First-principles data

compound  system  theory  remark  result
gas-phase dissociation GaH2(hmds) → GaH2 + hmds  hmds: bis(trimethylsilyl)amido  ωB97M-V//ωB97X-D3(BJ)  not checked against measurements  D_0 4.10 eV
a-InGaO (In:Ga = 3:1)  Ga atom (bonded to 4 O at 1.83 to 1.93 Å), sample 7, generated by quenching, no defect introduced  r²SCAN  such values missed their lab check; a learned potential made the glass; the sign means little, as η is near 1  ⁷¹Ga quadrupole coupling constant (C_Q) -17.2 MHz; quadrupolar asymmetry parameter ηQ 0.96